Calculated properties

r2SCAN gives CoIr$_{4}$ (110) (I4/m, No. 87) (12.6 Å slab) a magnetic moment of 0.5 μB per atom.
PBEsol gives a F$_{C}$ center in 211 MAX phase AlCTi$_{2}$ (1 out of 8) a substitution energy of -1.2 eV.
r2SCAN+D3(BJ) predicts that Pd$_{2}$VZn (P4/mmm, No. 123) has a formation energy of -0.4 eV per atom.
LDA predicts that a (100)-oriented surface of Ag$_{3}$AsS$_{4}$ (silver tetrathioarsenate) (Pmn2$_{1}$, No. 31) (7.7 Å slab) has an ionization energy of 6.0 eV.
PET-MAD-S 1.6 (machine-learned potential) gives CdCu$_{3}$Ti$_{8}$ (C2/m, No. 12) a formation energy of -0.1 eV per atom.
PBEsol0 gives a Na$_{V}$ center in O$_{6}$Ta$_{2}$V (P4$_{2}$/mnm, No. 136) (1 out of 4) (remark: not the ground state) a calculated widest gap near the Fermi level of 1.157 eV, a calculated gap between filled and empty levels of 0.000 eV, a net spin moment of the cell of 8 μB and a largest spin moment on one atom of 2.271 μB.
PBEsol predicts that a Cu$_{Fe}$ center (next to 8 Fe) in D03 Fe$_{3}$Ge (dopant: Cu, 4.17%) has a density of states within about 0.4 eV of the Fermi level of 0.866 states/eV per atom, a spin polarisation near the Fermi level of -8.70 %, a net spin moment of the cell of 38.88 μB and a largest spin moment on one atom of 2.584 μB.
LDA gives a neutral V$_{Pd}$ center (site 2 of 2) in Pd$_{4}$YZn$_{8}$ (C2/m, No. 12) (26-atom simulation cell, with respect to the elemental phases) (remark: doubtful: it includes the strain energy of another functional's geometry) a formation energy of 2.6 eV.
SG4 gives Ti substituting for Zr in ZrSnSe4 (Pmn21) (1 in 4) (remark: doubtful: it includes the strain energy of another functional's geometry) a substitution energy of 0.7 eV.
r2SCAN+D3(BJ) predicts that Ga$_{2}$S$_{3}$Te$_{2}$ (C2/m, No. 12) has a volume of 26 Å³ per atom.
r2SCAN gives the (101) surface of U2N2Te (I4/mmm, No. 139) (7.3 Å film) a density of states within about 0.2 eV of the Fermi level of 0.474 states/eV per atom, a spin polarisation near the Fermi level of 100 % and a largest spin moment on one atom of 2.051 μB.
r2SCAN predicts that AuIn$_{2}$Pd (P4/mmm, No. 123) (remark: doubtful) has a density of states within about 0.4 eV of the Fermi level of 0.254 states/eV per atom.
PET-MAD-S 1.6 (machine-learned potential) gives a neutral Sb vacancy (next to 10 Ti) in Ti10AuSb5 (C2) (32-atom cell, from the pure elements) a formation energy of 4.1 eV.
HISS predicts that GaO$_{2}$Tl (010) (Ima2, No. 46) (8.0 Å slab) has an ionization energy of 5.1 eV.
v2-sregTM gives Ir$_{2}$Nb (001) (I4$_{1}$/amd, No. 141) (18.0 Å slab) a density of states within about 0.2 eV of the Fermi level of 0.619 states/eV per atom.
r2SCAN gives a Ge$_{Bi}$ center in Bi$_{2}$O$_{12}$S$_{3}$ (C2/c, No. 15) (1 out of 4) a lattice constant a of 17.32 Å, a lattice constant b of 6.775 Å, a lattice constant c of 8.427 Å and a change in volume per atom of -0.857 %.
HSE06 gives a neutral Ru vacancy (9-fold site) in Y3NbRu4 (P4/mmm) (32-atom cell) a density of states within about 0.4 eV of the Fermi level of 0.431 states/eV per atom.
HSEsol predicts that AlAsSSi (P3m1, No. 156) has a calculated band gap of 1.8 eV.
OFR2 predicts that Hf2WSi2 (P4/mbm) has a volume of 16 Å³ per atom.
r2SCAN+D4 gives a (11-20) slab of ordered InP$_{0.75}$As$_{0.25}$ (t$_{film}$ ≈ 10 Å, surface ∥ parent {110}_cubic) a calculated band gap of 1.3 eV.
SevenNet-l3i5 (machine-learned potential) gives a Pb$_{Ta}$ center in M-type gadolinium orthotantalate (1 out of 4) a substitution energy of 8.8 eV.
r2SCAN predicts that C$_{3}$SiTiW (11-20) (P3m1, No. 156) (4.7 Å slab) has an ionization energy of 4.5 eV.
SG4 gives BiKSTe (11-20) (R3m, No. 160) (8.6 Å slab) (remark: doubtful: it includes the strain energy of another functional's geometry) a surface energy of 0.3 J/m².
PET-OMat-S (machine-learned potential) gives HfTi2Ru6Fe3C3 (C2/m) a shear modulus (Hill average) of 155.3 GPa, a Young's modulus (Hill average) of 383.6 GPa, a highest zone-centre vibration of the computed cell of 738.0 cm⁻¹, an energy of mixing from HfRu2FeC and TiRu2FeC in the P4/mmm structure of 2.026 meV/atom, a Poisson's ratio (Hill average) of 0.235 and a longitudinal speed of sound in a polycrystal of 6.800 km/s.